RPBE//rev-vdW-DF2 gives SiI3OH(ads) → SiI2OH(ads) + I(ads) on Si-terminated Mo3Si(110) (remark: not checked against measurements) a surface reaction energy ΔE, each adsorbate in its own cell of -0.64 eV.

r²SCAN on r²SCAN+rVV10 geometries gives an N atom (in a molecule with no bond to the surface; bonded to 2 C and Sn) of intact adsorbed Sn(NMe2)4 on hydroxylated α-cristobalite SiO2(101) (single silanols, 4.9 OH/nm²) (areal coverage of 0.61 per square nanometer) a Bader effective charge of nitrogen in the ground state of -1.30 e, a net Bader charge of the core-ionized nitrogen atom, core-hole charge included of -1.20 e and a Bader electron gain ΔN of the adsorbate in response to core ionization (overestimates the transferred charge) of 0.08.

detailed balance with unit sticking on rev-vdW-DF2 gives the PF3 adsorbate on the Ni/Si-terminated NiSi(111) facet (remark: this method missed its lab check on binding energies) a log10 k_des (s⁻¹) at 200 °C of 8.5, a log10 k_des (s⁻¹) at 300 °C of 9.8 and a log10 k_des (s⁻¹) at 400 °C of 10.7.

rev-vdW-DF2 predicts that CH3C(N)NC(CH2)CO/Cu(111) has a closest C(ads)–Cu(surf) contact of 1.97 Å, a closest O(ads)–Cu(surf) contact of 2.15 Å, a closest N(ads)–Cu(surf) contact of 1.95 Å, a d_max(C-C) within the adsorbate of 1.52 Å, a C–O bond distance in the adsorbate of 1.25 Å and a longest C-N bond length in the adsorbate of 1.35 Å.

HSE gives Mo6SbS8 (No. 148) (r2SCAN-relaxed structure) an average Fermi velocity of 2.33 ×10⁵ m/s.

r²SCAN+rVV10 gives a free-standing (101) film of 8 cation layers cut from polar orthorhombic (Pca21) HfO2 (polar axis c, with 1 H2O taken up on each face and 1 × (H⁺ taken off on the positive face and H⁺ added on the negative face) per 36 Å² cell) (remark: not checked against measurements) an average metal–oxygen bond distance for O bonded to 3 cations at the negatively poled surface of 2.12 Å, a ⟨q_Bader⟩ of O bound to 3 cations at the P− face of -1.32 e, a mean bond distance to the cation for 1-coordinate OH on the negatively polarised face of 2.01 Å, a mean q_Bader of OH bound to 1 cation (P− surface) of -0.67 e, an average cation–OH bond length for 2-fold coordinated OH on the negative polar surface of 2.17 Å and a ⟨q_Bader⟩ for OH coordinated by 2 cations on the negative polar face of -0.69 e.

DD-r²SCAN predicts that an interstitial hydrogen atom next to an oxygen interstitial (H_i–O_i) in InGaZnO4 (No. 10) (cation-ordered structure, total magnetic moment 0 μB for q = +1 and 1 μB for q = 0, metastable configuration at q = +1) (remark: a lower electronic state was found; one charge is never the lowest (negative U); one vibration describes it poorly; such values missed their lab check) has a dimensionless Huang–Rhys coupling constant S for the defect relaxing in charge state +1 from its charge 0 geometry of 73, an effective phonon energy at charge +1, +1/0 configuration coordinate of 44 meV and an effective phonon energy at charge 0, +1/0 configuration coordinate of 29 meV.

CCSD(T)//ωB97X-D3(BJ) gives the gas-phase electron-impact dissociative ionization CClBr2I + e⁻ → Cl⁺ + CBr2I + 2e⁻ a reaction threshold energy from thermochemistry at 0 K of 15.75 eV.

ωB97X-D3(BJ) predicts that the saddle point for the gas-phase AlF3 + SiHCl3 → Al(SiCl3)F2 + HF silylation reaction (on the S = 0 spin surface) has a modulus of the imaginary frequency ω‡ of 288 cm⁻¹, a length of the additional Al-Cl bond between the two reactants of 2.52 Å, an Al–Cl Mayer BO (additional inter-reactant bond) of 0.37 and a Hirshfeld partial charge summed over the first reactant's atoms of -0.16 e.

RPBE-D3//r²SCAN+rVV10 gives Hf(NEtMe)4 adsorbed on hydroxylated α-Al2O3(0001), with 15.3 bridging OH per nm² (coverage 0.73 per nm², intact) (remark: not checked against measurements) a ΔE_ads (negative means binding) of -1.19 eV.

r²SCAN+rVV10 gives epitaxial Mo strained to the in-plane lattice of Al(110) (2-ML overlayer) a work function Φ of 4.13 eV, a minimum first-layer–substrate Al distance of 2.76 Å, an absolute value of the Hirshfeld-projected spin moment per atom, top layer of 0.84 μB and a d-band center (ε_d) of the topmost layer relative to E_F of -0.14 eV.

harmonic transition-state theory on RPBE//rev-vdW-DF2 predicts that Al(C2H5)Cl2* dissociation to Al(C2H5)Cl* + Cl* on the (110) face of the γ phase of TiAl, Al-terminated has a log10 of the forward rate constant in s⁻¹ at 200 °C of 10.0, a log10 of the forward rate constant in s⁻¹ at 300 °C of 10.5, a log10 of the forward rate constant in s⁻¹ at 400 °C of 10.8, a lg(k_rev/s⁻¹) at 300 °C, site-normalised, unit coverages of 11.6 and a log10 of the reaction probability per gas-surface collision at 300 °C of 0.0.

r²SCAN ΔSCF gives substitutional aluminum next to substitutional germanium (Al_Si–Ge_Si) in Si (charge -1, atom: Al with 3 Si at 2.41 Å and 1 Ge at 2.43 Å, part of the defect) (remark: such values missed their lab check, which had only other elements; one k-point can split like atoms by about 0.3 eV) an Al 2p core-level binding energy shift relative to substitutional Al on the Si site in charge state -1 of 0.06 eV, an Al 2p BE shift due to initial-state effects, relative to the Al-on-Si defect at q = -1 of 0.07 eV and a final-state contribution to the Al 2p core-level shift relative to Al on the Si site in charge state -1 of -0.01 eV.

ωB97M-V/SMD//B3LYP-D4 gives the second transition state in the aqueous cleavage of the Si-O bond of Si(OH)2F-OSi(OH)3 (a cluster model of SiO2) by water (helped by NH4⁺) (3 further explicit waters, etchant at 1 mol/L, associative path; at this point: H transfer) a Wiberg bond index of the Si–O bond to the leaving group of 0.57, an IAO charge on the central Si atom of 1.94 e and an IAO atomic charge on the departing O atom of -1.04 e.

RPBE on r²SCAN+rVV10 geometries gives one Ru atom on free-standing monolayer h-BN with a single B vacancy whose 3 rim atoms are replaced by O (remark: not checked against measurements; assumes that the spin changes freely) a penetration barrier through the sheet from the landing site of 2.13 eV.

scalar-relativistic r²SCAN gives a single gas-phase pair of neutral Al and Mo atoms (spin-polarized (unrestricted), lowest state found) an expectation value of S² at a separation of 1.8 Å of 3.86, an expectation value of S² at a separation of 2 Å of 8.87, an expectation value of S² at a separation of 2.2 Å of 9.01 and an expectation value of S² at a separation of 2.4 Å of 9.20.

PBE0-D3(BJ) on r²SCAN+rVV10 geometries gives the reaction Si-CH3 + HBr → Si-Br + CH4 of one molecule with one Si-CH3 bond in organosilica glass (SiCOH) with Si:CH3 = 3:2 (model composition Si27C18O45H54) (one site picked for a low-lying TS, d(Si–C) = 1.83 Å, attacked Si bound to 3 O + 1 C, leaving C to 3 H + 1 Si, ∠Si–C–X = 110°, 110°, 113°) (remark: not checked against measurements; the glass is a bond-switching model) a relative energy ΔE of the reactant complex (free gas + empty glass = 0) of -0.36 eV.

r²SCAN+rVV10 gives SiMe2Cl2 adsorbed on bare C54-TiSi2(001) (coverage 0.64 per nm², reacted: split into SiC2H6Cl (on Si and Ti) and Cl (on Ti), 1 Si-Cl bond opened) (remark: not checked against measurements; the thin slab distorts; the surface is metastable, as it has a lower form; other products may be lower) a reactive chemisorption energy, gas-phase reference (negative = exothermic) of -2.27 eV.

r²SCAN predicts that an In atom (bonded to 6 O at 2.04 to 2.26 Å) in a-InGaZnO (In:Ga:Zn = 1:1:2) (quenched structure 1, no defects) (remark: such values missed their lab check, which had only other elements; a learned potential made the glass) has a nuclear quadrupole interaction constant C_Q(¹¹⁵In) of -158 MHz and a quadrupole asymmetry parameter η of 0.40.

r²SCAN+rVV10 gives Hf0.5Zr0.5O2:Ga (Pca2₁, 6.25% cation-site substitution, 1.56% of O sites vacant for charge balance) (ε = +1% (biaxial), (001) film, Hf15Zr15Ga2O63 SQS supercell, uniform P reversal, oxygen moving across the cation planes via a Pbcm structure) (remark: this method missed its lab check; real films switch at far lower fields) a homogeneous-switching coercive field from the path's steepest slope, forward of 16.9 MV/cm and an ideal coercive field from the steepest point of the switching energy profile, backward of 15.2 MV/cm.

r²SCAN gives zinc- and tungsten-codoped wurtzite GaN, with 12.5% and 4.17% of cation sites occupied, respectively (zero external stress, random alloy modelled by one Ga40Zn6W2N48 SQS) (remark: the same calculation in r2SCAN+rVV10 missed its lab check) an in-plane optical dielectric constant (perpendicular to c) of 5.84 and a high-frequency relative permittivity ε_∞ along c of 6.12.

r²SCAN gives an O atom (bonded to 3 Ga at 1.85 to 1.95 Å) in am-Ga2O3 (quenched structure 3, no defects) (remark: such values missed their lab check; a learned potential made the glass) a nuclear quadrupole coupling constant C_Q of ¹⁷O of 6.07 MHz and a quadrupole asymmetry parameter η of 0.27.

RPBE//rev-vdW-DF2 gives the elementary step *C2H6 → 2 *CH3 on the Ru/Si-terminated (110) facet of CsCl-structured RuSi (remark: not checked against measurements) a surface reaction energy ΔE, each adsorbate in its own cell of 1.06 eV.

LAK on r²SCAN+rVV10 geometries gives 2H-WSe2 (P63/mmc) with V on 3.12% of the W sites (5.0×10²⁰ cm⁻³) (bulk layered crystal, periodic array of neutral dopants, at the undoped r2SCAN+rVV10 lattice, no spin-orbit coupling) (remark: not checked against measurements) a rigid-band E_V − E_F of the undoped host at the same hole density of 0.264 eV and a rigid-band density of states at the Fermi level of the undoped host at the same hole concentration of 4.2e+21 per eV per cm³.

r²SCAN-D4//ωB97X-D3(BJ) predicts that the gas-phase ion-pair formation e⁻ + GaMe(OH)2 → GaMe(OH)⁺ + OH⁻ + e⁻ (remark: not checked against measurements) has a reaction threshold energy from thermochemistry at 0 K of 9.53 eV.

HSE gives (Al, V) co-doped monoclinic ZrO2 (P21/c) with 9.38% Al and 9.38% V on the cation sites (zero external stress, random alloy modelled by one Zr26Al3V3O64 SQS) (remark: not checked against measurements) a shortest edge length of the pseudo-cubic unit cell of 5.076 Å, a middle pseudocubic lattice parameter of 5.096 Å and a max(a_pc, b_pc, c_pc) of 5.361 Å.

r²SCAN-D4//ωB97X-D3(BJ) gives the electron-attachment-induced fragmentation of vapor-phase GeH2(CO) into GeH(CO)⁻ and neutral H (remark: not checked against measurements) a reaction threshold energy from thermochemistry at 0 K of 1.23 eV.

PBE0-D3(BJ)//ωB97X-D3(BJ) predicts that the gas-phase electron-impact dissociative ionization As(CF3) + e⁻ → As⁺ + CF3 + 2e⁻ (remark: not checked against measurements; an atom's spin-orbit lowering may be too small) has a reaction threshold energy from thermochemistry at 0 K of 12.12 eV.

r²SCAN gives an O atom (bonded to 2 In and 1 Ga at 1.83 to 2.11 Å) in amorphous In-Ga-Zn oxide (In:Ga:Zn = 3:1:2) (defect-free, quenched sample 2) (remark: such values missed their lab check; a learned potential made the glass) a nuclear quadrupole coupling constant C_Q of ¹⁷O of -4.63 MHz and a quadrupole asymmetry parameter η of 0.66.

B2GP-PLYP-D3(BJ)//ωB97X-D3(BJ) gives the electron-impact fragmentation of GeFBr2 gas into the cation GeBr2⁺ and the atomic anion F⁻ (remark: not checked against measurements) a reaction threshold energy from thermochemistry at 0 K of 9.48 eV.

HSE06 on r²SCAN geometries predicts that an O atom (bonded to 1 In and 3 Zn; 3.29 Å from the defect) at an O vacancy (charge 0; the missing O was bonded to 3 In and 1 Zn; nearest metals In at 1.2 Å, Zn at 2.1 Å, In at 2.3 Å, In at 3.1 Å and In at 3.2 Å) in amorphous In-Zn-O with In:Zn = 1:2 (remark: such values missed their lab check; a learned potential made the glass; the structure isn't a minimum in HSE06) has a nuclear quadrupole coupling constant C_Q of ¹⁷O of 1.23 MHz.

ωB97M-V/SMD//B3LYP-D4 predicts that the second transition state in the aqueous cleavage of the Ge-N bond of Ge(OH)3-NHGe(OH)3 (a cluster model of the oxidised surface of a nitride of Ge) by HF (3 further explicit waters, etchant at 1 mol/L, associative path; at this point: H transfer) has a Wiberg bond index of the Ge–N bond to the leaving group of 0.66, an IAO charge on the central Ge atom of 1.72 e and an IAO atomic charge on the departing N atom of -1.01 e.